Simulation summary

| crystal | space group | system | theory | result |
|---|---|---|---|---|
| BaHfBi2 | R-3m | - | rev-vdW-DF2 | computed electronic band gap 0.0 eV |
| PdSc₂Mg₂ | I4/mmm, tetragonal | - | DFT-PBEsol | D(E) averaged from about 0.2 eV below to about 0.2 eV above EF 0.702 states/eV per atom; Hill shear modulus 32.17 GPa; Young's modulus E in the Hill approximation 81.58 GPa; single-crystal elastic constant C11 97.70 GPa; single-crystal elastic constant C12 47.17 GPa; single-crystal elastic constant C13 43.60 GPa |
| Cu₃Pt | Pm3̄m, cubic | +3% uniaxial deformation along [110] | DFT-PBEsol | D(E) averaged from about 0.2 eV below to about 0.2 eV above EF 0.472 states/eV per atom; mean carrier speed at the Fermi energy 5.636 10⁵ m/s; strain energy 5.269 meV per atom; stress along the uniaxial loading direction (positive for tension) 4.361 GPa |
| Al₃FeMn₂ | P4/mmm, tetragonal | - | DFT-PBEsol | a-axis lattice constant 2.833 Å; cell length c 9.085 Å; ρ 5.618 g/cm^3; mean distance to the closest neighbouring atom 2.486 Å |
| ZrNb2W3 | P4/mmm | - | HISS | frequency of the lowest Γ-point optical mode (negative values denote imaginary frequencies) 48.55 cm-1 |
| Ga₄SiO₄ | I4̄, tetragonal | - | DFT-r2SCAN | harmonic mean of the directional hole effective masses 2.332 m_0 |
| InBNP | P3m1, trigonal | at p = 7.5 GPa | DFT-PBEsol | frequency of the lowest Γ-point optical mode (negative values denote imaginary frequencies) 121.5 cm-1 |
| TiP₄ | C2/m, monoclinic | - | DFT-r2SCAN | E_f -0.5 eV atom⁻¹ |